Computed values

SCAN+rVV10 run on WMo2Cr (space group P4mm), Ta substituting for W, 1 in 8 finished: density of states within about 0.4 eV of the Fermi energy = 0.543 states/eV per atom
DFT-r2SCAN run on hexagonal In2MgAs2(0001) surface (space group P6_3/mmc), 8.6 Å slab finished: surface energy per unit area = 0.9 J/m2
DFT-r2SCAN run on monoclinic Mo2V9 (space group C2/m), vanadium-site zirconium (Zr_V) (site 3 of 5), dopant: Zr, 11.1% finished: density of states within about 0.4 eV of the Fermi energy = 1.274 states/eV per atom
DFT-HSE06 run on trigonal ScCsGeBr6(11-20) surface (space group P312), 7.0 Å slab finished: electron affinity χ = 3.0 eV
TM run on orthorhombic AuLaSrSTe2(010) surface (space group Cmcm), 14.4 Å slab finished: IP = 3.7 eV
DFT-r2SCAN run on tetragonal InZnPd2 (space group P4/mmm), indium-site cadmium (Cd_In), 1 of 8 replaced finished: cell parameter a = 3.038 Å, c-axis length = 6.781 Å, avg. dopant–NN distance (14 neighbors) = 2.974 Å, change in average atomic volume = -0.251 %
DFT-HSE06 run on orthorhombic GdSr2O4(010) surface (space group Pbam), 10.0 Å slab finished: IP = 4.5 eV
DFT-HSE06 run on Ag2AlBSe4 (space group I-4), (100) surface, 14.4 Å film finished: calculated E_g (direct) = 1.700 eV
DFT (LDA) run on monoclinic ordered InAs0.25Sb0.75(010) surface (space group C2/m), 10.4 Å slab finished: density of states within about 0.2 eV of the Fermi energy = 0.477 states/eV per atom
DFT (LDA) run on monoclinic SnTiSe4 (space group C2/m) (remark: doubtful: it includes the strain energy of another functional's geometry) finished: ΔE_f = -0.6 eV atom⁻¹
DFT-PBEsol run on α-IrLi2O3 (space group C2/m) finished: Debye temperature Θ_D from the average sound velocity = 444.3 K
DFT-r2SCAN run on monoclinic Fe2As2SbP (space group C2/m) finished: calculated VBM–CBM gap = 0.3 eV